Simulation summary

The (011) surface of Sc2TeSe2 (space group Immm) was studied in DFT (r2SCAN), where its γ_surf equals 0.32 J/m². The (1-10) surface of Pb15RhS32 (space group P1) was studied in DFT (r2SCAN), where its γ_surf equals 0.29 J/m². Within hybrid DFT (HSE06), Mg4Zn4P12ON24 (space group R3m) is found to have a calculated smallest direct gap of 3.90 eV. Within r2SCAN+rVV10, Sc₃AsSe₃ (space group No. 221) is found to have a D_calc of 4.73 g/cm3, a decomposition energy ΔE_d (compound minus competing phases) of 106 meV/atom and an E_coh per atom of 5.17 eV per atom.